zinc-blende GaAs (F-43m), B on Ga's site next to a vacancy of Ga, charge -2, spin 1/2, about Cs symmetry, nucleus: As with 3 Ga at 2.42 to 2.45 Å, 3.78 Å from the atom with the most spin, mean of 2 alike
functional: DD-PBE0 on HSE06 geometries
quadrupole coupling eQVzz/h of ⁷⁵As: -45.1 MHz
net spin on the atom (in its Voronoi cell): 0.045 electrons